Task: estimate the r2SCAN+D3(BJ) result for Te-site Se in trigonal Sr2TeI2 (P-3m1, #164) (1 out of 7).
Answer: computed maximum bandgap in the neighbourhood of the Fermi energy 3.168 eV and computed energy gap between occupied and unoccupied states 3.168 eV

Q: What does HSE06 hybrid DFT give for the (100) surface of RuZn3 (I4/mmm) (3.7 Å film)?
A: The WF is 3.70 eV.

Q: What does WC give for orthorhombic Ag2SbAsSe2 (Pmn2_1, #31) (remark: doubtful: it includes the strain energy of another functional's geometry)?
A: The ΔH_mix relative to AgSbSe (Pnma) and AgAsSe (Pnma) is -3.942 meV atom⁻¹.

Task: estimate the r2SCAN meta-GGA result for the (100) facet of tetragonal Nb4Mo (I4/m, #87) (10.9 Å thick).
Answer: density of states within about 0.2 eV of the Fermi energy 1.029 states/eV per atom

Task: estimate the r2SCAN meta-GGA result for a neutral Ir vacancy in tetragonal Ir2RhAl3 (P4/mmm, #123) (24-atom supercell).
Answer: density of states within about 0.4 eV of the Fermi energy 0.257 states/eV per atom

Task: estimate the r2SCAN meta-GGA result for the (010) surface of SrPdNiGa5 (Imm2) (14.2 Å film).
Answer: E_surf 1.11 J/m²

Task: estimate the r2SCAN meta-GGA result for monoclinic Mg5RhCu (C2/m, #12).
Answer: volume per atom 18.9 Å^3/atom

Q: What does HSE06+D3(BJ) give for Te-site S (site 3 of 4) in monoclinic BiTe2 (C2/m, #12) (1 out of 24)?
A: The substitutional energy is -0.17 eV.